DFT results

LDA predicts that anti-CdCl2-type Cs2O (R-3m) (+2.4% biaxial strain in the (0001) plane, other dimensions held) has a softest optical mode frequency at q = 0 (negative if unstable) of 53.45 cm⁻¹.

GGA-PBE gives ZrNbF$_{6}$ (Fm$\bar{3}$m) an average DOS within approximately ±0.2 eV of the Fermi level of 1.094 states/eV per atom.

SevenNet-0+D3(BJ) (machine-learned potential) predicts that Ga$_{2}$AsSb (Pmc2$_{1}$) (-1% [100] uniaxial strain) has a strain energy per atom of 0.420 meV atom⁻¹ and a uniaxial stress σ (positive in tension) of -0.528 GPa.

LDA gives BaAl$_{2}$HfO$_{6}$ (Imm2) (in the SrAl$_{2}$HfO$_{6}$ lattice) a calculated smallest direct gap of 3.672 eV.

LDA gives Cu$_{2}$InGaSe$_{4}$ (I$\bar{4}$) (+1% isotropic strain within the (001) plane) a strain energy per atom of 1.011 meV atom⁻¹ and an average in-plane stress (tensile positive) of 0.716 GPa.

LDA predicts that CaSn$_{3}$Se$_{2}$S$_{2}$ (P4/mmm) (-2% isotropic strain within the (001) plane) has a V/N of 23 Å³/atom.

GGA-PBE gives Zr$_{4}$Al$_{2}$SbP (Pm) a calculated band-gap energy of 0.0 eV.

GGA-PBEsol predicts that D022 VPd$_{3}$ (+2.4% isotropic strain within the (001) plane) has a lattice strain perpendicular to the (001) planes of -2.697 %.